## BeGeAsP (No. 9)
the Wannier-Mott model (on r²SCAN's masses and permittivity) results
Wannier–Mott exciton Rydberg energy Ry*: 0.024 eV
a_exc (Wannier-Mott): 28.9 Å

## Ga2GeS (No. 122)
the Wannier-Mott model (on r²SCAN's masses and permittivity) results
Wannier–Mott exciton Rydberg energy Ry*: 0.008 eV
a_exc (Wannier-Mott): 80.6 Å